First-principles data

At the DFT (PBEsol) level, SnGeSi4O12 (C2) (remark: doubtful: it includes the strain energy of another functional's geometry) shows a formation energy referenced to the C2 phases of GeSi2O6 and SnSi2O6 of 3.773 meV atom⁻¹.